First-principles data

Formula, Space group, Functional, Result
Gd4Ba3O9, "R32, no. 155", r2SCAN, max. atomic-sphere spin moment ms 6.83 Bohr magnetons; average spin splitting in the highest 1 eV of occupied states 0.010 eV; mean spin splitting ⟨ΔEs⟩ of the empty bands (lowest 1 eV) 0.004 eV; min E(other magnetic orders) − min E(altermagnetic orders) 0.2 meV per magnetic atom
NpTl2I4Br2, "C2/m, no. 12", r2SCAN+U, max. atomic-sphere spin moment ms 3.04 Bohr magnetons
Ba2AsN2, C2/m, r2SCAN+rVV10, max. atomic-sphere spin moment ms 0.13 Bohr magnetons
MnCa5P4, "Cm, no. 8", r2SCAN, max. atomic-sphere spin moment ms 3.99 Bohr magnetons
SnPd6Fe, "P4/mmm, no. 123", r2SCAN, max. atomic-sphere spin moment ms 3.62 Bohr magnetons
TcLiCsI6, "P312, no. 149", r2SCAN+rVV10, max. atomic-sphere spin moment ms 2.32 Bohr magnetons
UMg2Tl3Se6, "C2/m, no. 12", r2SCAN+rVV10, max. atomic-sphere spin moment ms 1.39 Bohr magnetons
NpTeCl, "Pmmn, no. 59", r2SCAN+rVV10, max. atomic-sphere spin moment ms 3.68 Bohr magnetons